Calculated properties

1. La4Sb2PS [P2/m]: r²SCAN+rVV10 absorption of a small sphere in water (400 to 700 nm) 11 μm²/μm³, absorption of a small sphere in water (700 to 1350 nm) 4.5 μm²/μm³
2. orthorhombic Mg2CuZn2 [Cmc21, no. 36]: DFT (r2SCAN) absorption of a small sphere in water (400 to 700 nm) 9.5 μm²/μm³, absorption of a small sphere in water (700 to 1350 nm) 2.2 μm²/μm³
3. Pd3Zn [I4/mmm]: DFT (r2SCAN) absorption of a small sphere in water (400 to 700 nm) 16 μm²/μm³, absorption of a small sphere in water (700 to 1350 nm) 4.7 μm²/μm³
4. tetragonal LaRu2As2 [I4/mmm, no. 139]: DFT (r2SCAN) absorption of a small sphere in water (400 to 700 nm) 15 μm²/μm³, absorption of a small sphere in water (700 to 1350 nm) 7.1 μm²/μm³
5. rhombohedral Mg3AgZn8 [R3m, no. 160]: DFT (r2SCAN) absorption of a small sphere in water (400 to 700 nm) 6.8 μm²/μm³, absorption of a small sphere in water (700 to 1350 nm) 2.7 μm²/μm³
6. monoclinic V4Mo5 [C2/m, no. 12]: DFT (r2SCAN) absorption of a small sphere in water (400 to 700 nm) 10 μm²/μm³, absorption of a small sphere in water (700 to 1350 nm) 3.7 μm²/μm³
7. orthorhombic YMg2Ir [Cmcm, no. 63]: DFT (r2SCAN) absorption of a small sphere in water (400 to 700 nm) 18 μm²/μm³, absorption of a small sphere in water (700 to 1350 nm) 7.1 μm²/μm³
8. La3CoIn [Pm-3m]: DFT (r2SCAN) absorption of a small sphere in water (400 to 700 nm) 18 μm²/μm³, absorption of a small sphere in water (700 to 1350 nm) 6.3 μm²/μm³
9. monoclinic NbWMo [C2/m, no. 12]: DFT (r2SCAN) absorption of a small sphere in water (400 to 700 nm) 11 μm²/μm³, absorption of a small sphere in water (700 to 1350 nm) 3.9 μm²/μm³
10. monoclinic Hf2NiIr [P21/m, no. 11]: DFT (r2SCAN) absorption of a small sphere in water (400 to 700 nm) 15 μm²/μm³, absorption of a small sphere in water (700 to 1350 nm) 4.8 μm²/μm³
11. tetragonal MgGa4Al4 [I4/mmm, no. 139]: DFT (r2SCAN) absorption of a small sphere in water (400 to 700 nm) 2.5 μm²/μm³, absorption of a small sphere in water (700 to 1350 nm) 0.89 μm²/μm³
12. trigonal Ca3Al4Si6 [P-3m1, no. 164]: DFT (r2SCAN) absorption of a small sphere in water (400 to 700 nm) 6.1 μm²/μm³, absorption of a small sphere in water (700 to 1350 nm) 2.9 μm²/μm³
13. monoclinic Ti8C3N4 [C2/m, no. 12]: DFT (r2SCAN) absorption of a small sphere in water (400 to 700 nm) 18 μm²/μm³, absorption of a small sphere in water (700 to 1350 nm) 5.9 μm²/μm³
14. orthorhombic CaLa5Ga6 [Cmmm, no. 65]: DFT (r2SCAN) absorption of a small sphere in water (400 to 700 nm) 16 μm²/μm³, absorption of a small sphere in water (700 to 1350 nm) 3.6 μm²/μm³
15. monoclinic SrPd3Au9 [C2/m, no. 12]: DFT (r2SCAN) absorption of a small sphere in water (400 to 700 nm) 21 μm²/μm³, absorption of a small sphere in water (700 to 1350 nm) 5.5 μm²/μm³
16. cubic MnFeRhSi [F-43m, no. 216]: DFT (r2SCAN) absorption of a small sphere in water (400 to 700 nm) 11 μm²/μm³, absorption of a small sphere in water (700 to 1350 nm) 5.1 μm²/μm³
17. tetragonal PdCuGa2 [P4/mmm, no. 123]: DFT (r2SCAN) absorption of a small sphere in water (400 to 700 nm) 18 μm²/μm³, absorption of a small sphere in water (700 to 1350 nm) 3.3 μm²/μm³
18. tetragonal SmCuGa3 [I4mm, no. 107]: DFT (r2SCAN) absorption of a small sphere in water (400 to 700 nm) 12 μm²/μm³, absorption of a small sphere in water (700 to 1350 nm) 4.5 μm²/μm³
19. rhombohedral BaCa2MgAu4 [R-3m, no. 166]: DFT (r2SCAN) absorption of a small sphere in water (400 to 700 nm) 28 μm²/μm³, absorption of a small sphere in water (700 to 1350 nm) 4.8 μm²/μm³
20. orthorhombic Ba5Si6 [Cmmm, no. 65]: DFT (r2SCAN) absorption of a small sphere in water (400 to 700 nm) 12 μm²/μm³, absorption of a small sphere in water (700 to 1350 nm) 8.3 μm²/μm³
21. orthorhombic MgPd8Sb2 [Immm, no. 71]: DFT (r2SCAN) absorption of a small sphere in water (400 to 700 nm) 21 μm²/μm³, absorption of a small sphere in water (700 to 1350 nm) 4.6 μm²/μm³
22. Mg2ZnGa2 [Amm2]: DFT (r2SCAN) absorption of a small sphere in water (400 to 700 nm) 7.0 μm²/μm³, absorption of a small sphere in water (700 to 1350 nm) 2.4 μm²/μm³
23. tetragonal Cr5MnSi2 [P-4m2, no. 115]: DFT (r2SCAN) absorption of a small sphere in water (400 to 700 nm) 9.5 μm²/μm³, absorption of a small sphere in water (700 to 1350 nm) 3.3 μm²/μm³
24. hexagonal ordered Ti2Hg0.5Cd0.5N [P-6m2, no. 187]: DFT (r2SCAN) absorption of a small sphere in water (400 to 700 nm) 15 μm²/μm³, absorption of a small sphere in water (700 to 1350 nm) 4.9 μm²/μm³